First-principles data

At the GLLB-SC level, a 2D sheet of Sn2ZrS3Se3 [#8] (2-layer slab) shows a calculated band gap of 1.06 eV.
According to rev-vdW-DF2, B1 NbC has a density of states within about 0.4 eV of the Fermi level of 0.370 states/eV per atom.
According to PBE, Li2VCoP2 [P-4m2] has a lattice constant a of 3.691 Å, a lattice constant c of 6.211 Å, a density of 3.645 g/cm³, a mean distance to the nearest neighbour of 2.420 Å and a mean distance from V to its 4 nearest neighbours of 2.330 Å.
According to PBE, the (110) surface of Mn2ZnAl [P4/mmm] (3.9 Å film) has a work function of 4.29 eV.
According to PBEsol, a neutral V_Cu center in emplectite BiCuS2 (32-atom host supercell) has a calculated widest gap near the Fermi level of 0.491 eV and a calculated gap between filled and empty levels of 0.000 eV. In experiments on undoped BiCuS2 (Pnma), the band gap is 1.65 eV.
According to PBEsol, ordered Ga0.6Al0.4P0.6As0.4 [#44] has a volume of 21.2 Å³ per atom.
At the r²SCAN0 level, an In_Si center (site 1 of 2) in ordered Sn0.25Ge0.25Si0.5O2 [#35] (1 out of 4) (remark: doubtful) shows a net spin moment of the cell of 0.500 μB and a largest spin moment on one atom of 0.185 μB.
According to PBEsol, a neutral V_Sb center in In3As2Sb [#156] (24-atom host supercell) (remark: doubtful: the moment doesn't fit the electron count, so bands are partly filled on this k-mesh) has a calculated gap between filled and empty levels of 0.000 eV.
At the PBEsol level, a MnYSi(100) slab [#129] (film 7.7 angstroms in thickness) shows a work function of 3.47 eV.
At the PBEsol level, a Cd_In center (site 2 of 2) in ordered In0.75Ga0.25P [#38] (1 out of 12) shows a lattice constant a of 4.055 Å, a lattice constant b of 8.165 Å, a lattice constant c of 11.57 Å, a mean distance from the doped site to its 4 nearest neighbours of 2.500 Å and a change in volume per atom of -0.296 %.
According to PBEsol, a β-Ga2O3(100) slab [#12] (film 11.9 angstroms in thickness) has a surface energy of 0.59 J/m².
According to optB88-vdW, ordered Zr0.5Ti0.5Si2 [#38] (remark: doubtful: it includes the strain energy of another functional's geometry) has an energy of formation of -0.47 eV per atom.
At the r2SCAN level, a neutral V_As center in xenotime-type LuAsO4 (48-site supercell, all Δμ = 0 relative to the elemental phases) shows a defect formation energy of 9.65 eV.
According to WC, Al2Cu3 [#12] has a density of states within about 0.2 eV of the Fermi level of 0.200 states/eV per atom.
At the PBE level, the (001) surface of FeB-type TiSi [Pnma] (10.0 Å film) shows a work function of 4.08 eV.
At the PBEsol level, In2Ga2AlAs5 [Cm] shows a mean distance from As to its 4 nearest neighbours of 2.528 Å.
According to PBEsol, Ni substituting for Hf in PbSrHfTiO6 [Pmm2] (1 in 4) (remark: doubtful) has a substitution energy of 8.98 eV.
At the SevenNet-l3i5 (machine-learned potential) level, ZnMg5O6 [#157] shows a volume of 12.3 Å³ per atom.
At the PBEsol level, the (11-20) surface of InBP2 [R3m] (5.4 Å film) shows a mean distance to the nearest neighbour of 2.071 Å, a distance between the film's outermost nuclei of 4.339 Å and a shortest distance between two atoms of 1.903 Å.
At the PET-OMat-S (machine-learned potential) level, a FeB-type TiB(001) slab (film 6.9 angstroms in thickness) shows a surface energy of 2.92 J/m².
According to PBEsol, PbSn3In4 [#121] has an energy of formation of 0.04 eV per atom.
According to PET-OMAD-S+D3(BJ) (machine-learned potential), Bi3SbTe6 [#8] has a volume of 31.1 Å³ per atom.
According to r2SCAN, an O_N center (next to 3 Hf and 3 Zr) in Zr2HfCN2 [#156] (1 out of 8) has a lattice constant a of 3.262 Å, a lattice constant c of 7.965 Å, a mean distance from the doped site to its 6 nearest neighbours of 2.378 Å and a change in volume per atom of 0.149 %.
According to revPBE, IrRu [#166] has a density of states within about 0.2 eV of the Fermi level of 0.940 states/eV per atom and a mean Fermi velocity of 6.854 10⁵ m/s.
At the PBE+D3 level, a 2D sheet of AlGaO3 [#160] (thickness 1 layer) (remark: doubtful) shows an ionization potential of 8.39 eV.
At the AM05 level, ScInO3 [R3c] shows a calculated widest gap near the Fermi level of 2.910 eV and a calculated gap between filled and empty levels of 2.910 eV.
According to PBEsol, a TaZrC2(10-10) slab [#166] (film 4.6 angstroms in thickness) has a mean distance to the nearest neighbour of 2.090 Å, a distance between the film's outermost nuclei of 3.550 Å and a shortest distance between two atoms of 1.996 Å.
According to PBE+D3(BJ), a 2D sheet of As2Se3 [#14] (2-layer slab) has an ionization potential of 5.07 eV.
At the RPBE level, Co [#225] (remark: doubtful) shows a density of states within about 0.2 eV of the Fermi level of 2.223 states/eV per atom and a mean Fermi velocity of 3.052 10⁵ m/s.
According to LDA, a 2D sheet of ScSbSeTe2 [#160] (2-layer slab) (remark: doubtful) has an ionization potential of 5.80 eV.
According to PBE, a N_S center (next to 6 Ge) in a sheet of Sc2Ge2S5 (20% N doping) has a lattice constant a of 3.769 Å, a height between the outermost atoms of 11.69 Å, a mean distance from the doped site to its 6 nearest neighbours of 2.479 Å and a change in area per atom of -4.775 %.
According to PBE, an ordered Mg0.5Zn0.5Se(11-20) slab [#160] (film 8.3 angstroms in thickness) has a mean distance to the nearest neighbour of 2.464 Å, a distance between the film's outermost nuclei of 6.748 Å and a shortest distance between two atoms of 2.405 Å.